fcc ruthenium; vdW-DF2; C44: 190.1 GPa; isotropic Poisson ratio (VRH): 0.244; longitudinal sound speed in the polycrystalline material: 6.208 km/s; transverse acoustic velocity vT in polycrystalline form: 3.613 km/s; ΘD (elastic): 483.4 K [observed: Ru (A3, P63/mmc): Debye temperature = 580 K; Ru (hcp, P63/mmc): Poisson's ratio = 0.25, longitudinal speed of sound = 6530 m/s (293 K), transverse speed of sound = 3740 m/s]
Al3PAs2 (No. 119); PET-MAD-S 1.6 (machine-learned potential); C44: 55.10 GPa; isotropic Poisson ratio (VRH): 0.252; HV (empirical estimate): 6.377 GPa; longitudinal sound speed in the polycrystalline material: 6.231 km/s; transverse acoustic velocity vT in polycrystalline form: 3.590 km/s; ΘD (elastic): 422.9 K
VAl3O6 (No. 146); PET-OMat-S+D3(BJ) (machine-learned potential); C44: 113.7 GPa
ZnPb3O4 (No. 99); MACE-MPA-0+D3(BJ) (machine-learned potential); C44: 9.38 GPa; isotropic Poisson ratio (VRH): 0.302